Calculated properties

CmAsO3 in P21/m; r2SCAN; electron effective mass: 1.30 m_e
AuRuTa2 in I4/mmm; r2SCAN; quadrupole coupling size (Ru): 57.9 MHz; highest NQR line (Ru): 17.4 MHz
ScHfCuGa in F-43m; r2SCAN; sizes of spin moments (with spin-orbit coupling, Sc): 0.26 μB; sizes of spin moments (with spin-orbit coupling, Hf): 0.25 μB; net spin moment (with spin-orbit coupling): 0.87 μB per formula unit
BiMn2O6Tl in R3; r2SCAN+U; electrons per atom (filled shells, Bi 6p): 1.3; band centre from the valence band top (filled shells, Bi 6p): -4.91 eV; electrons per atom (filled shells, Mn 3d): 4.9; band centre from the valence band top (filled shells, Mn 3d): -4.13 eV; electrons per atom (filled shells, O 2p): 5.0; band centre from the valence band top (filled shells, O 2p): -4.03 eV
C9H20O4S2 in P-1; r2SCAN+rVV10; electron mass (at 2° from b): 0.76 m_e; electron mass (at 11° from [101]): 1.0 m_e; electron mass (at 22° from a): 1.7 m_e
C2KPtRb in P3m1; r2SCAN; nearest neighbours (C–C): 1.27 Å; nearest neighbours (Pt–C): 1.97 Å; nearest neighbours (Rb–C): 3.08 Å; nearest neighbours (K–C): 3.11 Å
Cu2LaO2S2Y in P4mm; r2SCAN; electrons per atom (filled shells, Cu 3d): 9.8; band centre from the valence band top (filled shells, Cu 3d): -2.10 eV; electrons per atom (filled shells, O 2p): 4.8; band centre from the valence band top (filled shells, O 2p): -3.62 eV; electrons per atom (filled shells, S 3p): 4.9; band centre from the valence band top (filled shells, S 3p): -3.86 eV
double perovskite La2NiO6Ru; r2SCAN+U shifted to the HSE06 gap; refractive index at long wavelengths: 2.40; electronic permittivity: 5.78; refractive index at 589 nm: 2.69; birefringence at long wavelengths: 0.082; birefringence at 589 nm: 0.990; onset of direct absorption at 1 per μm: 1.87 eV
OSeSrZn in Cmc21; r2SCAN; distance to the next valence band: 0.05 eV
MgMnMo2N4 in P2/c; r2SCAN; formation energy: -0.81 eV/atom
CaBr2·4H2O in P-1; r2SCAN+rVV10; bulk modulus: 27 GPa
BaSrPd4Ge2 in P-6m2; r2SCAN; nearest neighbours (Pd–Ge): 2.58 Å; nearest neighbours (Sr–Pd): 3.12 Å; nearest neighbours (Ba–Pd): 3.30 Å
Na2FeAlO4 in P2/m; r2SCAN+U; electron effective mass: 2.40 m_e
F12KRh3Tl2 in R-3m; r2SCAN; electron effective mass: 3.80 m_e
PSc4Se3 in Cmmm; r2SCAN; interband ε2 (3 eV): 4.6; interband ε2 (5 eV): 9.4
N6TiY5 in C2/m; r2SCAN; plasma frequency: 3.46 eV; rms Fermi velocity: 6.39 ×10⁵ m/s; resistivity times mean free path: 26.6 ×10⁻¹⁶ Ω m²; lowest plasma frequency: 3.24 eV; highest plasma frequency: 3.81 eV; resistivity times mean free path along best axis: 22.4 ×10⁻¹⁶ Ω m²
CuGaO4Pd in Imma; r2SCAN+U; mean Bader charge (Cu): 0.88 e; mean Bader charge (Pd): 1.40 e; mean Bader charge (Ga): 1.97 e; mean Bader charge (O): -1.06 e
Hf4N4Zr in I4/m; r2SCAN; formation energy: -1.72 eV/atom
SnSrTe3 in Pnma; r2SCAN+rVV10; field gradient Vzz (Sr): 2.09 ×10²¹ V/m²; field gradient's asymmetry (Sr): 0.79; quadrupole coupling size (Sr): 15.4 MHz; highest NQR line (Sr): 2.43 MHz; field gradient Vzz (Sn): 0.51 ×10²¹ V/m²; field gradient's asymmetry (Sn): 0.98
Na4Bi3VSe8 in R-3m; r2SCAN+rVV10; magnetic moment: 0.12 μB/atom
Cl6Cs2TlY in P21/c; r2SCAN+rVV10; electron mass (along b): 0.73 m_e; electron mass (at 17° from a): 1.2 m_e; electron mass (at 17° from the normal to the ab plane): 1.8 m_e
F9SnTl3V2 in P-3m1, recoil-free γ-ray resonance absorption by tin-119; r2SCAN; isomer shift against CaSnO3 or SnO2 (Sn): 4.45 mm/s; quadrupole splitting (Sn): 0.18 mm/s; field gradient Vzz (Sn): -2.21 ×10²¹ V/m²; field gradient's asymmetry (Sn): 0.00
NNb3Zn2 in P4132; r2SCAN; interband ε2 (0.5 eV): 58; interband ε2 (0.75 eV): 39; interband ε2 (1 eV): 38; interband ε2 (1.25 eV): 35; interband ε2 (1.5 eV): 34; interband ε2 (2 eV): 28
F6LiPdTl2 in I4/mmm; r2SCAN; distance to the next valence band of its spin: 0.07 eV